Task: estimate the r²SCAN result for RaSr2PdO5 [Immm] (+1.6% uniaxial strain along [010]).
Answer: longest distance from Ra to its first shell of neighbours 3.065 Å and mean transverse strain -0.322 %